First-principles data

1. TiNb2Mo3 (space group No. 65), +0.75% biaxial strain parallel to (010): r²SCAN calculated band-gap energy 0.00 eV
2. γ-selenium dioxide (space group No. 26), -2% biaxial strain parallel to (001): rev-vdW-DF2 calculated band-gap energy 3.52 eV
3. Rh2NiCuAl4 (space group No. 38), 10 GPa: LDA calculated band-gap energy 0.00 eV
4. Mo2Co5Rh (space group No. 38), +1% biaxial strain parallel to (010): HSE calculated band-gap energy 0.00 eV
5. Sc2TiVO6 (space group No. 146): r²SCANh (remark: not the ground state) calculated band-gap energy 1.36 eV
6. Nb2PtCo3 (space group No. 166), uniaxial [1-100] strain of +2%: WC calculated band-gap energy 0.00 eV
7. Sr4ZnCdSi4O2S12 (space group No. 81), uniaxial [100] strain of +3%: HSE calculated band-gap energy 4.24 eV
8. InB3N4 (space group No. 38): MS2 calculated band-gap energy 0.81 eV